When Mg4InGa2 [R-3m] is calculated with r2SCAN, the plasma frequency is 5.21 eV, the rms Fermi velocity is 8.91 ×10⁵ m/s, the resistivity times mean free path is 17.2 ×10⁻¹⁶ Ω m², the lowest plasma frequency is 5.20 eV, the highest plasma frequency is 5.25 eV and the resistivity times mean free path along best axis is 16.9 ×10⁻¹⁶ Ω m².
We ran r2SCAN on Ti3RhC2 [P63/mmc] and found that its plasma frequency is 3.86 eV, its rms Fermi velocity is 4.61 ×10⁵ m/s, its resistivity times mean free path is 16.4 ×10⁻¹⁶ Ω m², its lowest plasma frequency is 2.60 eV, its highest plasma frequency is 4.35 eV and its resistivity times mean free path along best axis is 13.6 ×10⁻¹⁶ Ω m².
We ran r2SCAN+rVV10 on La₈PTe₄S₃ [R-3m] and found that its plasma frequency is 2.38 eV, its rms Fermi velocity is 4.35 ×10⁵ m/s, its resistivity times mean free path is 40.5 ×10⁻¹⁶ Ω m², its lowest plasma frequency is 1.55 eV, its highest plasma frequency is 2.70 eV and its resistivity times mean free path along best axis is 32.2 ×10⁻¹⁶ Ω m².
When BaMg₂Ag₃ [Cmcm] is calculated with r2SCAN, the plasma frequency is 3.68 eV, the rms Fermi velocity is 5.30 ×10⁵ m/s, the resistivity times mean free path is 20.9 ×10⁻¹⁶ Ω m², the lowest plasma frequency is 3.14 eV, the highest plasma frequency is 4.04 eV and the resistivity times mean free path along best axis is 18.4 ×10⁻¹⁶ Ω m².
We ran r2SCAN on MgPd₂In₂ [P4/mbm] and found that its plasma frequency is 5.25 eV, its rms Fermi velocity is 10.2 ×10⁵ m/s, its resistivity times mean free path is 18.9 ×10⁻¹⁶ Ω m², its lowest plasma frequency is 4.88 eV, its highest plasma frequency is 5.92 eV and its resistivity times mean free path along best axis is 14.2 ×10⁻¹⁶ Ω m².
When Ba₂In₂Ga [C2/m] is calculated with r2SCAN, the plasma frequency is 2.15 eV, the rms Fermi velocity is 3.45 ×10⁵ m/s, the resistivity times mean free path is 38.8 ×10⁻¹⁶ Ω m², the lowest plasma frequency is 1.18 eV, the highest plasma frequency is 2.93 eV and the resistivity times mean free path along best axis is 21.3 ×10⁻¹⁶ Ω m².
When Cu2Au3Zn4 [C2/m] is calculated with r2SCAN, the plasma frequency is 7.81 eV, the rms Fermi velocity is 11.1 ×10⁵ m/s, the resistivity times mean free path is 9.32 ×10⁻¹⁶ Ω m², the lowest plasma frequency is 7.49 eV, the highest plasma frequency is 8.34 eV and the resistivity times mean free path along best axis is 8.29 ×10⁻¹⁶ Ω m².
We ran r2SCAN on Cu₂ZnAl [P4/mmm] and found that its plasma frequency is 8.10 eV, its rms Fermi velocity is 12.7 ×10⁵ m/s, its resistivity times mean free path is 9.92 ×10⁻¹⁶ Ω m², its lowest plasma frequency is 8.04 eV, its highest plasma frequency is 8.23 eV and its resistivity times mean free path along best axis is 9.91 ×10⁻¹⁶ Ω m².
When Y4Mg5Ni2 [P2/m] is calculated with r2SCAN, the plasma frequency is 3.15 eV, the rms Fermi velocity is 3.71 ×10⁵ m/s, the resistivity times mean free path is 20.4 ×10⁻¹⁶ Ω m², the lowest plasma frequency is 2.93 eV, the highest plasma frequency is 3.49 eV and the resistivity times mean free path along best axis is 17.5 ×10⁻¹⁶ Ω m².
We ran r2SCAN on La2Rh4PtAs3 [P-4m2] and found that its plasma frequency is 3.41 eV, its rms Fermi velocity is 4.41 ×10⁵ m/s, its resistivity times mean free path is 19.4 ×10⁻¹⁶ Ω m², its lowest plasma frequency is 2.59 eV, its highest plasma frequency is 3.75 eV and its resistivity times mean free path along best axis is 16.2 ×10⁻¹⁶ Ω m².
We ran r2SCAN on Y₆ZnSe₃S₂ [C2/m] and found that its plasma frequency is 3.26 eV, its rms Fermi velocity is 5.47 ×10⁵ m/s, its resistivity times mean free path is 26.0 ×10⁻¹⁶ Ω m², its lowest plasma frequency is 2.93 eV, its highest plasma frequency is 3.43 eV and its resistivity times mean free path along best axis is 23.2 ×10⁻¹⁶ Ω m².
When La₆Sb₃As₂Te [C2/m] is calculated with r2SCAN+rVV10, the plasma frequency is 2.62 eV, the rms Fermi velocity is 6.28 ×10⁵ m/s, the resistivity times mean free path is 46.0 ×10⁻¹⁶ Ω m², the lowest plasma frequency is 2.24 eV, the highest plasma frequency is 2.87 eV and the resistivity times mean free path along best axis is 39.5 ×10⁻¹⁶ Ω m².
We ran r2SCAN on ZrRhIn [P-62m] and found that its plasma frequency is 2.57 eV, its rms Fermi velocity is 2.45 ×10⁵ m/s, its resistivity times mean free path is 21.5 ×10⁻¹⁶ Ω m², its lowest plasma frequency is 2.10 eV, its highest plasma frequency is 3.32 eV and its resistivity times mean free path along best axis is 15.1 ×10⁻¹⁶ Ω m².
We ran r2SCAN on HfTiInC [P-3m1] and found that its plasma frequency is 3.82 eV, its rms Fermi velocity is 5.87 ×10⁵ m/s, its resistivity times mean free path is 20.6 ×10⁻¹⁶ Ω m², its lowest plasma frequency is 1.73 eV, its highest plasma frequency is 4.51 eV and its resistivity times mean free path along best axis is 15.0 ×10⁻¹⁶ Ω m².
We ran r2SCAN on Dy₂Au₂In [P4/mbm] and found that its plasma frequency is 3.92 eV, its rms Fermi velocity is 4.66 ×10⁵ m/s, its resistivity times mean free path is 17.1 ×10⁻¹⁶ Ω m², its lowest plasma frequency is 2.96 eV, its highest plasma frequency is 5.34 eV and its resistivity times mean free path along best axis is 9.65 ×10⁻¹⁶ Ω m².
We ran r2SCAN on Sc₄FeIr₃ [I4/mmm] and found that its plasma frequency is 3.39 eV, its rms Fermi velocity is 5.50 ×10⁵ m/s, its resistivity times mean free path is 26.1 ×10⁻¹⁶ Ω m², its lowest plasma frequency is 3.12 eV, its highest plasma frequency is 3.86 eV and its resistivity times mean free path along best axis is 24.3 ×10⁻¹⁶ Ω m².
When CoNiIr [C2/m] is calculated with r2SCAN, the plasma frequency is 5.38 eV, the rms Fermi velocity is 3.74 ×10⁵ m/s, the resistivity times mean free path is 7.78 ×10⁻¹⁶ Ω m², the lowest plasma frequency is 4.57 eV, the highest plasma frequency is 6.55 eV and the resistivity times mean free path along best axis is 5.24 ×10⁻¹⁶ Ω m².
When BaSr3Al8 [P3m1] is calculated with r2SCAN, the plasma frequency is 4.05 eV, the rms Fermi velocity is 5.80 ×10⁵ m/s, the resistivity times mean free path is 18.6 ×10⁻¹⁶ Ω m², the lowest plasma frequency is 3.53 eV, the highest plasma frequency is 4.28 eV and the resistivity times mean free path along best axis is 16.7 ×10⁻¹⁶ Ω m².
We ran r2SCAN on Ca₂AgIn [Fm-3m] and found that its plasma frequency is 5.53 eV, its rms Fermi velocity is 7.31 ×10⁵ m/s and its resistivity times mean free path is 12.2 ×10⁻¹⁶ Ω m².
When Sr2NiSn8 [P4/mmm] is calculated with r2SCAN, the plasma frequency is 3.96 eV, the rms Fermi velocity is 6.38 ×10⁵ m/s, the resistivity times mean free path is 22.0 ×10⁻¹⁶ Ω m², the lowest plasma frequency is 3.95 eV, the highest plasma frequency is 3.96 eV and the resistivity times mean free path along best axis is 21.2 ×10⁻¹⁶ Ω m².
We ran r2SCAN on BaPd₂Sn₃ [C2/m] and found that its plasma frequency is 3.17 eV, its rms Fermi velocity is 4.93 ×10⁵ m/s, its resistivity times mean free path is 25.3 ×10⁻¹⁶ Ω m², its lowest plasma frequency is 2.59 eV, its highest plasma frequency is 3.86 eV and its resistivity times mean free path along best axis is 18.0 ×10⁻¹⁶ Ω m².
When CaZnSi [P6₃/mmc] is calculated with r2SCAN, the plasma frequency is 2.72 eV, the rms Fermi velocity is 4.72 ×10⁵ m/s, the resistivity times mean free path is 34.1 ×10⁻¹⁶ Ω m², the lowest plasma frequency is 2.33 eV, the highest plasma frequency is 2.90 eV and the resistivity times mean free path along best axis is 32.3 ×10⁻¹⁶ Ω m².
When IrPtIn₂ [P4/mmm] is calculated with r2SCAN, the plasma frequency is 6.25 eV, the rms Fermi velocity is 10.5 ×10⁵ m/s, the resistivity times mean free path is 13.8 ×10⁻¹⁶ Ω m², the lowest plasma frequency is 5.52 eV, the highest plasma frequency is 7.49 eV and the resistivity times mean free path along best axis is 10.6 ×10⁻¹⁶ Ω m².
We ran r2SCAN on FeNi5Pt2 [I4/mmm] and found that its plasma frequency is 5.73 eV, its rms Fermi velocity is 4.39 ×10⁵ m/s, its resistivity times mean free path is 8.66 ×10⁻¹⁶ Ω m², its lowest plasma frequency is 5.03 eV, its highest plasma frequency is 6.05 eV and its resistivity times mean free path along best axis is 7.43 ×10⁻¹⁶ Ω m².
When ScFeC [C2/m] is calculated with r2SCAN, the plasma frequency is 2.81 eV, the rms Fermi velocity is 2.99 ×10⁵ m/s, the resistivity times mean free path is 19.7 ×10⁻¹⁶ Ω m², the lowest plasma frequency is 1.70 eV, the highest plasma frequency is 3.69 eV and the resistivity times mean free path along best axis is 12.1 ×10⁻¹⁶ Ω m².
When TiAl [Pmma] is calculated with r2SCAN, the plasma frequency is 3.05 eV, the rms Fermi velocity is 3.23 ×10⁵ m/s, the resistivity times mean free path is 18.4 ×10⁻¹⁶ Ω m², the lowest plasma frequency is 2.54 eV, the highest plasma frequency is 3.43 eV and the resistivity times mean free path along best axis is 15.8 ×10⁻¹⁶ Ω m².
When Sc2Co2Ge2C [C2/m] is calculated with r2SCAN, the plasma frequency is 2.92 eV, the rms Fermi velocity is 2.91 ×10⁵ m/s, the resistivity times mean free path is 17.8 ×10⁻¹⁶ Ω m², the lowest plasma frequency is 1.97 eV, the highest plasma frequency is 3.42 eV and the resistivity times mean free path along best axis is 13.5 ×10⁻¹⁶ Ω m².
We ran r2SCAN+U on Ba3ZnFe2O9 [P-3m1] and found that its plasma frequency is 2.17 eV, its rms Fermi velocity is 2.54 ×10⁵ m/s, its resistivity times mean free path is 32.1 ×10⁻¹⁶ Ω m², its lowest plasma frequency is 2.02 eV, its highest plasma frequency is 2.25 eV and its resistivity times mean free path along best axis is 30.5 ×10⁻¹⁶ Ω m².
When Sc₂Pd₂Ge₃ [Cmcm] is calculated with r2SCAN, the plasma frequency is 2.53 eV, the rms Fermi velocity is 2.97 ×10⁵ m/s, the resistivity times mean free path is 26.1 ×10⁻¹⁶ Ω m², the lowest plasma frequency is 1.96 eV, the highest plasma frequency is 3.22 eV and the resistivity times mean free path along best axis is 17.9 ×10⁻¹⁶ Ω m².
We ran r2SCAN on La2AgGa7 [P-4m2] and found that its plasma frequency is 2.58 eV, its rms Fermi velocity is 5.43 ×10⁵ m/s, its resistivity times mean free path is 44.5 ×10⁻¹⁶ Ω m², its lowest plasma frequency is 1.53 eV, its highest plasma frequency is 2.97 eV and its resistivity times mean free path along best axis is 35.3 ×10⁻¹⁶ Ω m².
We ran r2SCAN on Mg₃TiPt₂ [Fd-3m] and found that its plasma frequency is 2.69 eV, its rms Fermi velocity is 3.29 ×10⁵ m/s and its resistivity times mean free path is 23.0 ×10⁻¹⁶ Ω m².
When Mg₂Nb₂Ir₃ [R-3m] is calculated with r2SCAN, the plasma frequency is 3.49 eV, the rms Fermi velocity is 5.06 ×10⁵ m/s, the resistivity times mean free path is 21.0 ×10⁻¹⁶ Ω m², the lowest plasma frequency is 3.13 eV, the highest plasma frequency is 3.66 eV and the resistivity times mean free path along best axis is 19.7 ×10⁻¹⁶ Ω m².